Computed values

When diffusion of the Si self-interstitial along the (101) twin boundary in MnP-type NiSi is calculated with RPBE (remark: not checked against measurements; a path might leave an antisite behind; the defect's lowest form includes an antisite, and might come apart), the minimum migration barrier over directions, relative to the bulk value is -0.86 eV and the migration barrier in the easiest direction minus the bulk's, plus the segregation energy is -3.50 eV.